Simulation summary

Task: estimate the DFT-LDA result for Mg$_{3}$ZnC$_{4}$N$_{8}$ [No. 166].
Answer: ΔH$_{mix}$ relative to MgCN$_{2}$ (R-3m) and ZnCN$_{2}$ (R-3m) 1.093 meV per atom